Simulation summary

| compound | symmetry | case | theory | work function φ [eV] |
|---|---|---|---|---|
| tetragonal Sc$_3$AuGa$_2$ (110) | P4/mmm, tetragonal | 7.2 Å thick | PBEsol | 4.0 |